Simulation summary

the attack of OH⁻ on SiF3-CH2Si(OH)3 (a cluster representing SiC or SiCO) with Si–C cleavage in water (3 additional explicit water molecules, 1 M etchant, associative mechanism) was studied in r2SCAN-D4/SMD//B3LYP-D4 (remark: this method missed its lab check), where its Gibbs energy barrier at 25 °C (largest rise from the reactants or any minimum reached first, even off the path) equals 127.4 kJ/mol and its log10 of the Eyring rate per bond in s⁻¹ (25 °C, 1 mol/L of etchant) equals -9.5.
Within LDA, SrZrO3 perovskite (2 Gd_Sr + 1 Sr vacancy per 8 f.u.) (lowest-energy configuration found, zero stress, space group Pm, pseudocubic axes with a ≤ b ≤ c) (remark: the same calculation in PBEsol on the r2SCAN+rVV10 structure missed its lab check) is found to have an optical permittivity along a of 4.62, an optical permittivity along b of 4.66 and an optical permittivity along c of 4.76.
The etch step (*Ge)Ge(OH)3 + HF(g) → *GeH + GeF(OH)3(g) (HF breaking the last Ge-Ge back bond; once the site has reacted with 2 H2O) on hydrogen-passivated Ge(100)-2×1 surface with one hydrogen atom on each dimer atom (simulation cell of 1.28 nm²) was studied in rev-vdW-DF2//r2SCAN+rVV10 (remark: not checked against measurements; may include the relief of strain in an etched pit), where its reaction energy (from the separated reactants to the separated products) equals 0.11 eV, its reaction energy (from the separated reactants to the adsorbed products, before desorption) equals -0.31 eV and its desorption energy of the gaseous product equals 0.41 eV.
Within rev-vdW-DF2, a 3-atom Zn cluster on the β-Si3N4(10-10) surface with NH2 and NH groups at 4.5 and 4.5 per nm², respectively (unreacted adsorbed state) (remark: the same calculation in r2SCAN+rVV10 missed its lab check; may include a change of the surface itself) is found to have an energy of the heaped or upright form less the flat-lying form of 0.09 eV.
Within GGA-PBEsol, polar orthorhombic (Pca21) ZrO2 with Se on 3.12% of the anion sites (stress-free, Zr32O62Se2 cell, uniform polarization reversal with the polar and spacer layers swapping roles) (remark: not checked against measurements) is found to have a switching barrier of 87.3 meV per formula unit, an energy of the reversed state relative to the start, with the dopants left in place of 40.7 meV per formula unit and a spontaneous polarization (half the charge switched along c) of 58.3 μC/cm².
Within PBEsol with a finer k-mesh on r2SCAN+rVV10 geometries, a shorted metal-ferroelectric-metal structure of Pca2_1 Hf0.5Zr0.5O2(001) with B-terminated TiB2(0001) as top and bottom electrodes (tFE = 8 cation layers, ordered alloy, TiB2 (AlB2 type) strained to match the FE, single domain, abrupt electrode/FE interfaces, P = 0 for cubic fluorite) (remark: the same calculation in r2SCAN+rVV10 missed its lab check; includes any change in the interface's bonding) is found to have a change in the electron barrier on polarization switching (pointing away from the electrode minus toward it) of -0.98 eV.
Within harmonic transition-state theory on RPBE//rev-vdW-DF2, SiH4* → SiH3* + H*, Co/Si-terminated CoSi(100), 2.6 acac nm⁻² precoverage (1.56 nm² cell, acac: acetylacetonate) (remark: the barrier may be too high, as the path starts above the reactants' lowest state; any barrier to entering the layer is left out) is found to have a log10 of the reaction probability per collision from the gas (300 °C, if the layer doesn't block it) of -5.6.
The etch step (*Si)CH3 + H(g) → *Si• + CH4(g) (H• breaking the last C-Si back bond, from the C side; once the site has reacted with 2 H2) on 4H-SiC(000-1) with a single hydrogen atom chemisorbed on each first-layer C atom (simulation cell of 0.98 nm²) was studied in rev-vdW-DF2//r2SCAN+rVV10 (remark: not checked against measurements; on the hexagonally stacked one of this polytype's two terraces), where its adsorption energy before reaction (negative if bound) equals -0.10 eV.